Calculated properties

Calculations on the reaction Si2H6(g) + H* → SiH3* + SiH4(g) (exchange with a surface group; the molecule's Si atom bonds to the surface group's H atom, and the rest of the molecule stays on the surface) at a surface P atom on GaP (001) 2x2 with H surface termination (singly H-terminated dimers, 1.18 nm² in-plane cell) with HSE06-D3(BJ)//r²SCAN+rVV10 (remark: its k-points omit Γ, so the gap may be too wide) yield a lowest unoccupied level of the slab (after the step, with any gaseous product gone, relative to vacuum) of -2.78 eV.
With HSE06-D3(BJ)//r²SCAN+rVV10, we obtain for the reaction Al-O-H* + AlMe3 → Al-O-AlMe2* + CH4 (next cycle's ligand exchange; following O-H* + AlMe3 → O-AlMe2* + CH4 and then O-AlMe2* + H2O → O-AlMe(OH)* + CH4 and then O-AlMe(OH)* + H2O → O-Al(OH)2* + CH4; the grafted Al is bonded to one O and one OH of the surface) on α-cristobalite SiO2(101) at a hydroxyl coverage of 4.9 nm⁻² (one OH per silanol Si) (1.63 nm² surface cell) (remark: the reference surface relaxed to a lower form; the starting fragment isn't quite the equation's) a lowest unoccupied level of the slab (after the step, with any gaseous product gone, relative to vacuum) of -1.15 eV.